DFT results

## RaBa<sub>3</sub>SrO(O<sub>2</sub>)<sub>4</sub>(001) surface in #107
r2SCAN results
semilocal ionization energy: 4.27 eV
depth of the conduction band minimum below the vacuum level in semilocal DFT: 1.88 eV